DFT results

monoclinic hafnium(IV) oxide in P2_1/c, No. 14, defect pair of Zr incorporated on the Hf sublattice and F incorporated on the O sublattice, charge 0, spin 1/2, on the O site with 3 Hf at a mean 2.08 Å, about C1 symmetry, nucleus: Hf with 7 O at 2.06 to 2.24 Å, 3.36 Å from the atom with the most spin by PBEsol on HSE06 geometries (remark: hardly checked against measurements for such a metal; the isotropic part lacks core polarization) → ¹⁷⁷Hf isotropic hyperfine parameter a_iso -5.34 MHz, axial part (A∥ − A_iso)/2 of the ¹⁷⁷Hf hyperfine tensor 2.72 MHz